First-principles data

VCo3 [Pm-3m], Nb substituting for Co, 1 in 24
functional: LDA
DOS within ~0.4 eV of EF: 1.099 states/eV per atom

BaNi₄O₈ [R3̄m], Co_Ni defect (site 1 of 2), Co doping level: 25%
functional: r2SCAN
DOS within ~0.4 eV of EF: 0.398 states/eV per atom
spin polarisation near the Fermi level: 89.64 %
cell spin magnetic moment: 1 μB
maximum atom-resolved spin moment: 0.369 μB

SrCa2LaNi [P4/mmm]
functional: HSE06
DOS within ~0.4 eV of EF: 0.698 states/eV per atom

MgHfBi [I4/mmm]
functional: PBEsol
DOS within ~0.4 eV of EF: 0.442 states/eV per atom
polycrystalline shear modulus in the Voigt-Reuss-Hill approximation: 29.46 GPa
E_Hill: 77.06 GPa
elastic tensor component C11: 100.0 GPa
elastic tensor component C12: 57.23 GPa
elastic tensor component C13: 39.99 GPa

NbPd₂ [Immm], Mn_Pd defect, on 1 of 18 sublattice sites
functional: PBEsol
DOS within ~0.4 eV of EF: 0.680 states/eV per atom
spin polarisation near the Fermi level: -7.60 %
cell spin magnetic moment: 3.215 μB
maximum atom-resolved spin moment: 3.260 μB

La₂Ir₂Pt₂P₃ [I4̄m2]
functional: PBEsol
remark: doubtful: it relaxed to a cell whose proportions differ from the given one's by over 8%
DOS within ~0.4 eV of EF: 0.351 states/eV per atom

La₄Pt₆ZnHgSn₈ [I4̄2m]
functional: optPBE-vdW
DOS within ~0.4 eV of EF: 0.448 states/eV per atom

Sc₂HfZn₆ [P6/mmm]
functional: r2SCAN
DOS within ~0.4 eV of EF: 0.614 states/eV per atom